PBEsol run on LaTlS2 (R-3m, no. 166) (remark: without LO-TO splitting) finished: top optical phonon = 237 cm⁻¹
r2SCAN run on Pt6GeSi2 (Fmmm), +1.6% biaxial strain in the (001) plane finished: lattice constant a = 5.687 Å, lattice constant b = 6.152 Å, lattice constant c = 16.68 Å, density = 14.79 g/cm³, mean distance to the nearest neighbour = 2.505 Å, shortest distance from Si to its first shell of neighbours = 2.500 Å
PBEsol+D3(BJ) run on Li2HgBr4 (Aem2) (remark: doubtful: it includes the strain energy of another functional's geometry) finished: energy relative to the I-42m order = 20.21 meV/atom
AM05+U run on Ba2CePuO6 (Fm-3m, no. 225) finished: hole mass (harmonic mean over directions) = 1.640 m_e, largest spin moment on one atom = 4.245 μB
EAM (force field) run on Pt4Au3 (R3) finished: shear modulus (Hill average) = 37.03 GPa, Young's modulus (Hill average) = 105.4 GPa, elastic constant C11 = 288.0 GPa, elastic constant C12 = 203.9 GPa, elastic constant C13 = 191.9 GPa, elastic constant C33 = 294.4 GPa
r²SCAN-L run on Mo3Ru3Ga2 (R3m, no. 160) (remark: doubtful: it includes the strain energy of another functional's geometry) finished: energy of formation = -0.13 eV per atom
PBEsol run on ZrTa2C3 (I4/mmm, no. 139), +1.2% [100] uniaxial strain finished: density of states within about 0.2 eV of the Fermi level = 0.300 states/eV per atom, energy relative to the unstrained cell = 2.351 meV/atom, uniaxial stress, positive in tension = 5.321 GPa
HSE06 run on sinoite (Si2N2O), under +1.2% shear between [100] and [010] finished: calculated smallest direct gap = 6.615 eV, hole mass (harmonic mean over directions) = 2.110 m_e, energy relative to the unstrained cell = 0.433 meV/atom, shear stress = 0.965 GPa
rev-vdW-DF2 run on C3H12GaN (R3m), at 2 GPa finished: calculated smallest direct gap = 5.559 eV
WC run on Sr2Ca2Sb2Se (I4/mmm) finished: energy of formation = -1.34 eV per atom
AM05 run on Zr4SnC2Sb (P-6m2), at 6 GPa finished: density of states within about 0.2 eV of the Fermi level = 0.462 states/eV per atom
AM05 run on CaCo2Sn2 (I4/mmm, no. 139) finished: density of states within about 0.2 eV of the Fermi level = 0.676 states/eV per atom